First-principles data

Within PET-OMat-S (machine-learned potential), the Sc2SbBi(010) surface (Pbcm, no. 57) (10.8-Å-thick slab) is found to have a γ_surf of 0.7 J/m2.
Within WC, the NiSbAs(100) surface (Pmn21, no. 31) (9.3-Å-thick slab) (remark: doubtful: it includes the strain energy of another functional's geometry) is found to have a γ_surf of 1.1 J/m2.
the MgAgSn(110) surface (F-43m, no. 216) (18.2-Å-thick slab) was studied in r²SCAN, where its γ_surf equals 0.8 J/m2.
Within r²SCAN, the CaAl2Se4(100) surface (I422, no. 97) (11.2-Å-thick slab) is found to have a γ_surf of 0.2 J/m2.